We ran r2SCAN+D4 on neutral antisite In on the Sb sublattice (In_{Sb}) (site 3 of 5) in monoclinic Al₄As₃In₄Sb₅ (Cm, no. 8) (48-atom cell, from the pure elements) (remark: doubtful: it includes the strain energy of another functional's geometry) and found that its defect formation enthalpy ΔHf is 2.4 eV.

We ran PBEsol on Zr replacing Hf (Zr_{Hf}) in trigonal CHf₂N (P3̄m1, no. 164) (1 in 18) and found that its energy of substitution is 0.0 eV.

When the (010) surface of Ge5C3 (Cm) (8.4 Å film) is calculated with rev-vdW-DF2 (remark: doubtful: it includes the strain energy of another functional's geometry), the surface energy is 0.5 J/m^2.

We ran revPBE on C substituting for N (site 1 of 4) in GaAl3N4 (P3m1) (1 in 16) (remark: doubtful) and found that its net spin magnetization integrated over the cell is 0.375 μ_B and its largest on-site spin moment is 0.077 μ_B.

We ran LDA on a neutral Ni-on-Si antisite in ScNi2Si2 (I4/mmm) (25-atom cell) (remark: doubtful: the average over energy may be far from the value at the Fermi level itself, and can even change the other way) and found that its mean density of states in a window of roughly ±0.4 eV centred on EF is 0.688 states/eV per atom.

We ran PBEsol on monoclinic AgCuS₂ (0 1 0) (P2₁/c, no. 14) (4.8 Å film) and found that its mean density of states in a window of roughly ±0.2 eV centred on EF is 0.722 states/eV per atom.

When tetragonal CGe₂Si₅ (P4̄2m, no. 111) is calculated with GFN1-xTB (tight binding), the average volume per atom is 19 Å^3/atom.

When a 2D form of rhombohedral Sb₂Se₂SnTe₂ (R3m, no. 160) (1 layer) is calculated with r2SCAN+rVV10, the calculated lowest direct band-gap energy E_dir is 0.574 eV.

We ran r2SCAN on a neutral Cd vacancy in cubic RbCdF3 (Pm-3m) (40-atom cell) and found that its largest on-site spin moment is 0.105 μ_B.

When trigonal CSi₅ (P3m1, no. 156) is calculated with r2SCAN, the mean density of states in a window of roughly ±0.4 eV centred on EF is 0.079 states/eV per atom.

We ran MACE-MPA-0 (machine-learned potential) on orthorhombic Ba₂Hf₂O₉SrTi (Cmmm, no. 65) and found that its bulk modulus K is 163 GPa.

When In2Al3As5 (R3m) is calculated with PBEsol, the effective mass of electrons is 0.06 m_e.